Computed values

Q: What does DFT-r2SCAN give for TlTi2(PO4)3 in R-3c?
A: The formation energy from the elements is -2.66 eV atom⁻¹.

Q: What does r²SCAN+rVV10 give for NaSn(C2O4)F·H2O in P-1?
A: The m* of holes at 15° from the a-axis is 1.2 m₀, the hole effective mass at 23° from [110] is 3.2 m₀ and the valence-band hole effective mass at an angle of 8° to the reciprocal axis c* is 9.3 m₀.

Q: What does DFT-r2SCAN give for SnNb6S8 in P-3?
A: The L* value is 72, the color coordinate a* is 0.00, the b* value is 4 and the chroma (C*$_{ab}$) is 4.

Task: estimate the DFT-r2SCAN result for RhCaSi in P2$_{1}$/c, No. 14.
Answer: formation energy from the elements -0.85 eV atom⁻¹

Task: estimate the r²SCAN+rVV10 result for C$_{4}$H$_{8}$GeO$_{8}$ in P2$_{1}$/c, No. 14.
Answer: band gap pressure coefficient -19.2 meV/GPa, calculated volume deformation potential of the band gap a$_{V}$ 0.45 eV, calculated change in the smallest direct energy gap per unit volumetric strain 0.35 eV and bulk modulus of elasticity 23.4 GPa

Q: What does DFT-r2SCAN give for Sc$_{4}$N$_{3}$F$_{2}$ in C2/m, No. 12?
A: The second-order elastic constant C$_{11}$ is 260 GPa, the second-order elastic constant C$_{12}$ is 68.1 GPa, the second-order elastic constant C$_{13}$ is 78.7 GPa, the second-order elastic constant C$_{22}$ is 334 GPa, the second-order elastic constant C$_{23}$ is 58.9 GPa and the second-order elastic constant C$_{33}$ is 235 GPa.

Q: What does DFT-r2SCAN give for Cs2CuF6 in I4/mmm?
A: The number of electrons in occupied 5p states per Cs atom is 6.0, the barycentre of the filled part of the Cs 5p band referenced to the valence band edge E$_{v}$ is -4.62 eV, the number of electrons in occupied 3d states per Cu atom is 8.6, the barycentre of the filled part of the Cu 3d band referenced to the valence band edge E$_{v}$ is -4.33 eV, the number of electrons in occupied 2p states per F atom is 5.6 and the barycentre of the filled part of the F 2p band referenced to the valence band edge E$_{v}$ is -2.03 eV.

Q: What does DFT-HSE06 give for K4MnNp3O12 in Im-3m?
A: The calculated energy band gap is 2.98 eV.

Task: estimate the r²SCAN+rVV10 result for IrSn$_{3}$S$_{8}$ in C2/m, No. 12.
Answer: imaginary part of the interband dielectric function at 3 eV 9.5 and imaginary part of the interband dielectric function at 5 eV 8.6

Q: What does DFT-r2SCAN give for ScY$_{2}$P$_{2}$ in P4/mbm, No. 127?
A: The closest Y–P contact distance is 2.77 Å and the closest Sc–P contact distance is 2.79 Å.

Task: estimate the DFT-r2SCAN result for ScZnAgF$_{6}$ in P$\bar{3}$1c, No. 163.
Answer: atomic volume 14.3 A^3/atom

Task: estimate the r²SCAN+rVV10 result for La$_{4}$SbAs$_{2}$ in Cmcm, No. 63.
Answer: antimony 5p band centre (filled states only, Fermi level at zero) -2.42 eV, number of electrons in occupied 4s states per As atom 1.4, arsenic 4s band centre (filled states only, Fermi level at zero) -10.49 eV, number of electrons in occupied 4p states per As atom 3.7 and arsenic 4p band centre (filled states only, Fermi level at zero) -2.61 eV